With r2SCAN+rVV10, we obtain for one S atom on free-standing monolayer 1H-WS2 with two S vacancies, one in each face and as close as they can be (as landed) a harmonic wavenumber of the guest with the sheet held still (highest mode) of 382 cm-1, a harmonic wavenumber of the guest with the sheet held still (2nd highest mode) of 341 cm-1 and a harmonic wavenumber of the guest with the sheet held still (3rd highest mode) of 330 cm-1. Calculations on one Cl atom on free-standing monolayer 1H-WS2 with two S vacancies, one in each face and as close as they can be (at the transition state for passing through) with r2SCAN+rVV10 (remark: bonds of the sheet break open) yield a harmonic wavenumber of the guest with the sheet held still (highest mode) of 508 cm-1 and a harmonic wavenumber of the guest with the sheet held still (2nd highest mode) of 403 cm-1. With r2SCAN+rVV10, we obtain for one Br atom on suspended single-layer hexagonal BN containing a one-ring (six-atom) vacancy with 6 edge atoms each passivated by a single H (as landed) (remark: within the noise) a harmonic wavenumber of the guest with the sheet held still (2nd highest mode) of 37 cm-1 and a harmonic wavenumber of the guest with the sheet held still (3rd highest mode) of 19 cm-1. Calculations on a lone O2 molecule on free-standing monolayer h-BN with a 10-atom double-hexagon pore, one H bonded to each of its 8 edge atoms (TS for traversing the defect, its two faces distinct once relaxed, one named upper by convention) with r2SCAN+rVV10 (remark: the molecule can also react with the sheet) yield a harmonic wavenumber of the guest with the sheet held still (highest mode) of 1625 cm-1 and a harmonic wavenumber of the guest with the sheet held still (2nd highest mode) of 122 cm-1. With r2SCAN+rVV10, we obtain for one Se atom on free-standing monolayer h-BN with a Stone-Wales defect (the relaxed defect's two sides differ, and one is called the upper, at the transition state for passing through) (remark: bonds of the sheet break open; new bonds form within the sheet; the atom heals the defect) a harmonic wavenumber of the guest with the sheet held still (highest mode) of 416 cm-1, a harmonic wavenumber of the guest with the sheet held still (2nd highest mode) of 401 cm-1 and a harmonic wavenumber of the guest with the sheet held still (3rd highest mode, negative if imaginary) of -126 cm-1. Calculations on one Se atom on free-standing graphene with a four-atom hole (one C and its three neighbours) (TS geometry for crossing the membrane) with r2SCAN+rVV10 (remark: bonds of the sheet break open; within the noise) yield a harmonic wavenumber of the guest with the sheet held still (3rd highest mode, negative if imaginary) of -51 cm-1. Calculations on single C atom on free-standing 1H-WS2 (monolayer), two S vacancies, one per face, at the shortest possible distance (TS geometry for crossing the membrane) with r2SCAN+rVV10 (remark: bonds of the sheet break open) yield a harmonic wavenumber of the guest with the sheet held still (highest mode) of 847 cm-1, a harmonic wavenumber of the guest with the sheet held still (2nd highest mode) of 843 cm-1 and a harmonic wavenumber of the guest with the sheet held still (3rd highest mode, negative if imaginary) of -326 cm-1.